First-principles data

At the r2SCAN level, AgCrF$_{4}$ in #14 shows a density of 5.09 g/cm³, an energy above competing phases of 13 meV/atom and a cohesive energy of 4.11 eV/atom.
According to r2SCAN+rVV10, Sc4SiTe3 in P63/mmc has a density of 5.08 g/cm³, an energy above competing phases of 12 meV/atom, a cohesive energy of 4.89 eV/atom and a states at Fermi level of 0.43 per eV per atom.
At the r2SCAN+rVV10 level, orthorhombic vanadium oxysulfate shows a density of 3.38 g/cm³, an energy above competing phases of -31 meV/atom and a cohesive energy of 5.15 eV/atom. As measured, VO(SO4) (α, P4/n) has a density of 3.36 g/cm³ (powder, X-ray density).
According to r2SCAN, alpha-BIBO has a density of 4.93 g/cm³, an energy above competing phases of 12 meV/atom and a cohesive energy of 6.09 eV/atom. Experimentally, BiB3O6 (C2) has a density of 4.8969 g/cm³ (single crystal).
According to r2SCANh, NaErTi2O6 in Pmn21 has a density of 5.90 g/cm³ and an energy above competing phases of -3 meV/atom.
According to r2SCAN, scheelite-type sodium technetate(VII) in #88 has a density of 3.74 g/cm³, an energy above competing phases of -143 meV/atom and a cohesive energy of 4.89 eV/atom.
According to r2SCAN+rVV10, α-trilithium hexahydroaluminate has a density of 1.04 g/cm³, an energy above competing phases of -14 meV/atom and a cohesive energy of 2.61 eV/atom. As measured, Li3AlH6 (R-3) has a density of 1.02 g/cm³.
At the r2SCAN+U level, Ba$_{3}$Mo$_{2}$O$_{8}$ in #5 shows a density of 5.53 g/cm³ and an energy above competing phases of 73 meV/atom.
At the r2SCAN level, CaLaSn$_{2}$ in #38 shows a density of 5.53 g/cm³, an energy above competing phases of 32 meV/atom, a cohesive energy of 3.96 eV/atom and a states at Fermi level of 0.65 per eV per atom.
According to r2SCAN+rVV10, BaSn$_{3}$S$_{4}$ in #6 has a density of 4.89 g/cm³, an energy above competing phases of 43 meV/atom and a cohesive energy of 4.11 eV/atom.
According to r2SCAN, lithium indium disulfide (LiInS$_{2}$) in #33 has a density of 3.37 g/cm³, an energy above competing phases of -63 meV/atom and a cohesive energy of 3.61 eV/atom. In the lab, LiInS2 (Pna21) shows a density of 3.54 g/cm³ (orthorhombic).
At the r2SCAN+rVV10 level, LiSrSb$_{2}$ in #129 shows a density of 4.92 g/cm³, an energy above competing phases of 98 meV/atom, a cohesive energy of 3.06 eV/atom and a states at Fermi level of 0.50 per eV per atom.
At the r2SCAN+U level, Ca$_{2}$Cu$_{3}$O$_{5}$ in #65 shows a density of 4.94 g/cm³ and an energy above competing phases of 29 meV/atom.
According to r2SCAN+rVV10, RbBS$_{2}$ in #167 has a density of 2.51 g/cm³, an energy above competing phases of -39 meV/atom and a cohesive energy of 4.34 eV/atom.
At the r2SCAN+rVV10 level, Bi2CuSe3Cl in C2/m shows a density of 6.78 g/cm³, an energy above competing phases of 40 meV/atom and a cohesive energy of 3.16 eV/atom.
At the r2SCAN level, Ti2In in I4/mmm shows a density of 6.28 g/cm³, an energy above competing phases of -9 meV/atom, a cohesive energy of 4.15 eV/atom and a states at Fermi level of 0.63 per eV per atom.
According to r2SCAN+rVV10, Sc$_{2}$Mo in #129 has a density of 4.86 g/cm³, an energy above competing phases of 54 meV/atom, a cohesive energy of 4.76 eV/atom and a states at Fermi level of 0.75 per eV per atom.
According to r2SCAN+U, Ba$_{2}$Sr$_{6}$MnTi$_{7}$O$_{24}$ in #35 has a density of 5.42 g/cm³ and an energy above competing phases of 14 meV/atom.
At the r2SCAN level, Na2Ta4O11 in R-3c shows a density of 7.69 g/cm³ and a cohesive energy of 6.83 eV/atom. When Na2Ta4O11 (R-3c) is measured, the density is 7.706 g/cm³ (natrotantite, calculated from X-ray cell).
At the r2SCAN+rVV10 level, Aurivillius-phase SBTi in #36 shows a density of 7.48 g/cm³, an energy above competing phases of 3 meV/atom and a cohesive energy of 5.70 eV/atom. Measurements on it find a density of 7.4456 g/cm³ (orthorhombic, four-layer bismuth layer structure, ceramic, X-ray density, X-ray diffraction).
At the r2SCAN+rVV10 level, Ba3NbAs3O in Pnma shows a density of 4.89 g/cm³, an energy above competing phases of -48 meV/atom and a cohesive energy of 4.88 eV/atom.
At the r2SCAN level, Fe$_{5}$IrSi$_{2}$ in #160 shows a density of 9.37 g/cm³, an energy above competing phases of 10 meV/atom, a cohesive energy of 5.27 eV/atom and a states at Fermi level of 0.44 per eV per atom.
According to r2SCAN+rVV10, CuCdAlS3 in Cm has a density of 4.09 g/cm³, an energy above competing phases of 26 meV/atom and a cohesive energy of 3.95 eV/atom.
At the r2SCAN level, Fe5Ga2Si in I4/mmm shows a density of 7.58 g/cm³, an energy above competing phases of 47 meV/atom, a cohesive energy of 4.33 eV/atom and a states at Fermi level of 0.55 per eV per atom.
According to r2SCAN+rVV10, BaSnS$_{2}$ in #14 has a density of 4.62 g/cm³, an energy above competing phases of -15 meV/atom and a cohesive energy of 4.49 eV/atom. Measurements on it find a density of 4.65 g/cm³ (monoclinic, calculated from X-ray cell).
According to r2SCAN, Y3BiS6 in P21/m has a density of 4.62 g/cm³, an energy above competing phases of 24 meV/atom and a cohesive energy of 5.13 eV/atom.
At the r2SCAN level, Sc$_{3}$AgO in #74 shows a density of 5.08 g/cm³, an energy above competing phases of -72 meV/atom, a cohesive energy of 5.03 eV/atom and a states at Fermi level of 0.26 per eV per atom.
At the r2SCAN level, Y3Ti2N4 in C2/m shows a density of 5.46 g/cm³, an energy above competing phases of 75 meV/atom, a cohesive energy of 6.26 eV/atom and a states at Fermi level of 0.33 per eV per atom.
At the r2SCAN level, ThScSn in #194 shows a density of 8.42 g/cm³, an energy above competing phases of 8 meV/atom, a cohesive energy of 5.01 eV/atom and a states at Fermi level of 1.02 per eV per atom.
According to r2SCAN, CaCe$_{2}$ThN$_{4}$ in #139 has a density of 7.59 g/cm³, an energy above competing phases of 34 meV/atom, a cohesive energy of 6.03 eV/atom and a states at Fermi level of 0.68 per eV per atom.
According to rev-vdW-DF2, YAlC in #129 (ISPIN = 1) has a density of 4.25 g/cm³ and a states at Fermi level of 0.25 per eV per atom.
According to r2SCAN-L, Ti4CN3 in I4/mmm has a density of 5.28 g/cm³ and a states at Fermi level of 0.33 per eV per atom.